According to the bands' velocities (r2SCAN, with PBEsol's spin-orbit correction), HfTiSb in I4/mmm (spin-orbit: if heavy) has a plasma frequency (r2SCAN, with any SOC correction) of 3.48 eV.
According to the bands' velocities (r2SCAN, with PBEsol's spin-orbit correction), Ta2ReB2 in P4/mbm has a plasma frequency (r2SCAN, with any SOC correction) of 4.00 eV.
At the the bands' velocities (r2SCAN, with PBEsol's spin-orbit correction) level, HfCu2 in I4/mmm (spin-orbit: if heavy) shows a plasma frequency (r2SCAN, with any SOC correction) of 2.99 eV.
At the the bands' velocities (r2SCAN, with PBEsol's spin-orbit correction) level, A15 Nb<sub>3</sub>Sb shows a plasma frequency (r2SCAN, with any SOC correction) of 2.28 eV.
According to the bands' velocities (r2SCAN, with PBEsol's spin-orbit correction), IST in Immm has a plasma frequency (r2SCAN, with any SOC correction) of 5.66 eV.
At the the bands' velocities (r2SCAN, with PBEsol's spin-orbit correction) level, GeIr<sub>2</sub>Y<sub>2</sub> in C2/c shows a plasma frequency (r2SCAN, with any SOC correction) of 2.25 eV.
According to the bands' velocities (r2SCAN, with PBEsol's spin-orbit correction), Li<sub>5</sub>Tl<sub>2</sub> in R-3m has a plasma frequency (r2SCAN, with any SOC correction) of 5.21 eV.
At the the bands' velocities (r2SCAN, with PBEsol's spin-orbit correction) level, Mg<sub>5</sub>SnY<sub>6</sub> in Cmmm shows a plasma frequency (r2SCAN, with any SOC correction) of 2.70 eV.
According to the bands' velocities (r2SCAN, with PBEsol's spin-orbit correction), Ca<sub>2</sub>IrSr in Pnma (spin-orbit: if heavy) has a plasma frequency (r2SCAN, with any SOC correction) of 2.09 eV.
According to the bands' velocities (r2SCAN, with PBEsol's spin-orbit correction), PSbTi<sub>2</sub> in P6<sub>3</sub>/mmc has a plasma frequency (r2SCAN, with any SOC correction) of 2.16 eV.
According to the bands' velocities (r2SCAN, with PBEsol's spin-orbit correction), PbTl in P4/mmm (spin-orbit: if heavy) has a plasma frequency (r2SCAN, with any SOC correction) of 7.28 eV.
According to the bands' velocities (r2SCAN, with PBEsol's spin-orbit correction), HfSb in P2<sub>1</sub>3 has a plasma frequency (r2SCAN, with any SOC correction) of 3.92 eV.
At the the bands' velocities (r2SCAN, with PBEsol's spin-orbit correction) level, Sc<sub>4</sub>Th in Cmmm shows a plasma frequency (r2SCAN, with any SOC correction) of 2.90 eV.
At the the bands' velocities (r2SCAN, with PBEsol's spin-orbit correction) level, C<sub>7</sub>Re<sub>2</sub>Sc<sub>5</sub> in Cmmm shows a plasma frequency (r2SCAN, with any SOC correction) of 2.91 eV.
According to the bands' velocities (r2SCAN, with PBEsol's spin-orbit correction), GePd<sub>8</sub>Sn<sub>2</sub> in P4/mmm has a plasma frequency (r2SCAN, with any SOC correction) of 2.96 eV.